crystal  space group  system  theory  remark  result
H4PbPCl3  R3  -  DFT-r2SCAN  -  hole effective mass (harmonic mean over directions) 0.267 m_e
BiBaSe₂F  P4/nmm  +1.5% uniaxial strain along [110], other dimensions held  DFT-HSE06  doubtful: two programs disagree under PBEsol  hole effective mass (harmonic mean over directions) 0.252 m_e
Pb6Zn4Se4TeS5  Pm  on the lattice of Pb6Sn4Se4TeS5  DFT-r2SCAN  -  hole effective mass (harmonic mean over directions) 0.792 m_e
Al2GeSe  I-42d  -  DFT-PBEsol  -  hole effective mass (harmonic mean over directions) 0.521 m_e; Hill shear modulus 30.44 GPa; Young's modulus E in the Hill approximation 78.19 GPa; C11 85.64 GPa; C12 49.09 GPa
CuYS₂  C2/m  on the lattice of YCuSe2  SCAN  doubtful  hole effective mass (harmonic mean over directions) 0.878 m_e
CuAlSiTe4  I-4  -  mTASK  -  hole effective mass (harmonic mean over directions) 0.458 m_e
Ga₃AlSe₄Te₂  Cm  -  DFT-PBEsol  -  hole effective mass (harmonic mean over directions) 0.731 m_e
CdZnGeSe4  I-4  -4.5% biaxial strain in the (001) plane  DFT (LDA)  doubtful  hole effective mass (harmonic mean over directions) 0.499 m_e
C₁₆H₁₁BrO  P2₁/c  -  r²SCAN+D3(BJ)  -  hole effective mass (harmonic mean over directions) 4.615 m_e
HfS₂O₆  P3̄m1  -  optPBE-vdW  -  hole effective mass (harmonic mean over directions) 1.846 m_e; 50th-percentile optical transition energy 8.119 eV
HgMgTe₂  Amm2  -  optB86b-vdW  -  hole effective mass (harmonic mean over directions) 0.121 m_e
Mg₂Pb₂SSe₃  P4mm  at 4.5 GPa  mTASK  -  hole effective mass (harmonic mean over directions) 0.275 m_e